[r2SCAN] Zr3SeS2H3Cl3 (Cm) (remark: doubtful: it includes the strain energy of another functional's geometry): energy of mixing from ZrSHCl and ZrSeHCl in the R3m structure = -0.040 meV/atom
[r2SCAN+D3(BJ)] HfZrTiS6 (Cm), uniaxial [010] strain of +1.2%: lattice constant a = 13.12 Å, lattice constant b = 3.620 Å, lattice constant c = 8.496 Å, density = 4.354 g/cm³, mean distance to the nearest neighbour = 2.481 Å, shortest distance from Zr to its first shell of neighbours = 2.528 Å